[r2SCAN on r2SCAN+rVV10 geometries] clean In2O3(111) (bixbyite, space group Ia-3), intact adsorbed HfCp(NMe2)3, adsorbed at a surface density of 0.56 × 10¹⁴ per cm² (remark: at best metastable, as a reacted form is lower): shift of the vacuum level by the adsorbate (relative to the adsorbate-free surface) = -0.71 eV
[r2SCAN on r2SCAN+rVV10 geometries] bare (0001) surface of α-Al2O3, intact adsorbed WOCl4, adsorbed at a surface density of 0.73 × 10¹⁴ per cm² (remark: partly dissociated, with a bond stretched by over 18%; at best metastable, as a reacted form is lower; a bond of the surface opens): shift of the vacuum level by the adsorbate (relative to the adsorbate-free surface) = 0.37 eV
[r2SCAN on r2SCAN+rVV10 geometries] bare monoclinic ZrO2(-111), intact adsorbed SiH3(NiPr2), coverage 0.75 per nm²: shift of the vacuum level by the adsorbate (relative to the adsorbate-free surface) = -0.22 eV
[r2SCAN on r2SCAN+rVV10 geometries] (101) face of alpha-cristobalite (SiO2) bearing 4.9 fluorine atoms per square nanometer, intact adsorbed Zr(NMe2)4, adsorbed at a surface density of 0.61 × 10¹⁴ per cm² (remark: at best metastable, as a reacted form is lower): shift of the vacuum level by the adsorbate (relative to the adsorbate-free surface) = -0.97 eV
[r2SCAN on r2SCAN+rVV10 geometries] bare GaAs(110), intact adsorbed H2O, coverage 0.74 per nm²: shift of the vacuum level by the adsorbate (relative to the adsorbate-free surface) = -0.11 eV
[r2SCAN on r2SCAN+rVV10 geometries] AlN(10-10) with one OH adsorbed at each top-layer Al site and one H at each top-layer N site, reacted Hf(NMe2)4 (split into C6H18HfN3 (on O) and C2H7N (with H from the slab, with no bond to the surface)), adsorbed at a surface density of 1.08 × 10¹⁴ per cm² (remark: the surface is metastable, as it has a lower form; other products may be lower): shift of the vacuum level by the adsorbate (relative to the adsorbate-free surface) = 0.11 eV
[r2SCAN on r2SCAN+rVV10 geometries] clean (110) face of SnO2 in the rutile structure, reacted acetylacetone (enol) (split into C5H7O2 (on Sn) and H (on O)), adsorbed at a surface density of 0.78 × 10¹⁴ per cm² (remark: other products may be lower): shift of the vacuum level by the adsorbate (relative to the adsorbate-free surface) = -1.16 eV
[r2SCAN on r2SCAN+rVV10 geometries] Si3N4(0001) (β phase, OH: 6.0 nm⁻², NH: 6.0 nm⁻²), intact adsorbed BCl3, adsorbed at a surface density of 0.67 × 10¹⁴ per cm² (remark: the surface is metastable, as it has a lower form; a bond of the surface opens): shift of the vacuum level by the adsorbate (relative to the adsorbate-free surface) = 0.65 eV
[r2SCAN on r2SCAN+rVV10 geometries] clean 4H-SiC (11-20), reacted SiH2Cl2 (split into ClH2Si (on C and Si) and Cl (on Si)), adsorbed at a surface density of 0.93 × 10¹⁴ per cm² (remark: other products may be lower): shift of the vacuum level by the adsorbate (relative to the adsorbate-free surface) = -0.42 eV
[r2SCAN on r2SCAN+rVV10 geometries] InGaZnO4 (amorphous, 6.9 surface OH per nm²), intact adsorbed SiH3(NiPr2), adsorbed at a surface density of 0.86 × 10¹⁴ per cm² (remark: one small patch, and a learned potential made the glass; the surface is metastable, as it has a lower form): shift of the vacuum level by the adsorbate (relative to the adsorbate-free surface) = -0.37 eV
[r2SCAN on r2SCAN+rVV10 geometries] fully H-covered Si(111) (one terminal H per top Si), adsorbed atomic S, adsorbed at a surface density of 0.87 × 10¹⁴ per cm² (remark: at best metastable, as a reacted form is lower; a bond of the surface opens): shift of the vacuum level by the adsorbate (relative to the adsorbate-free surface) = 0.20 eV
[r2SCAN on r2SCAN+rVV10 geometries] ZnO(10-10) (wurtzite), fluorinated, 11.9 F per square nanometre, intact adsorbed SiMe3(NMe2), adsorbed at a surface density of 0.75 × 10¹⁴ per cm² (remark: the surface is metastable, as it has a lower form; a bond of the surface opens): shift of the vacuum level by the adsorbate (relative to the adsorbate-free surface) = -1.67 eV
[r2SCAN on r2SCAN+rVV10 geometries] hydroxylated (-111) surface of monoclinic HfO2 with 2.3 terminal and 2.3 bridging OH groups per nm², intact adsorbed MeNH2, adsorbed at a surface density of 0.76 × 10¹⁴ per cm²: shift of the vacuum level by the adsorbate (relative to the adsorbate-free surface) = -0.46 eV
[r2SCAN on r2SCAN+rVV10 geometries] bare (100) face of diamond, reconstructed 2×1 with symmetric dimers, reacted SiCl4 (split into Cl3Si (on C) and Cl (on C)), adsorbed at a surface density of 0.99 × 10¹⁴ per cm² (remark: other products may be lower): shift of the vacuum level by the adsorbate (relative to the adsorbate-free surface) = -0.03 eV
[r2SCAN on r2SCAN+rVV10 geometries] hydroxylated anatase TiO2(001), with 4.7 terminal OH per nm², adsorbed product of the step (O)2Ti(NMe2)2* + H2O → (O)2Ti(NMe2)(OH)* + HNMe2 (earlier: Ti(NMe2)4 binds at O-H and loses NMe2 as HNMe2, then the grafted group loses NMe2 as HNMe2 to another O-H), coverage 0.78 per nm² (remark: the real surface's full reconstruction is left out; one NMe2 had taken a further hydrogen beforehand, which the equation doesn't show; the product may have lower forms): shift of the vacuum level by the adsorbate (relative to the adsorbate-free surface) = -1.13 eV
[r2SCAN on r2SCAN+rVV10 geometries] Si0.5Ge0.5(100)-p(2×2) (clean, asymmetric-dimer model), intact adsorbed RuCp2, adsorbed at a surface density of 0.82 × 10¹⁴ per cm² (remark: one random arrangement of the alloy; partly dissociated, with a bond stretched by over 18%): shift of the vacuum level by the adsorbate (relative to the adsorbate-free surface) = -1.38 eV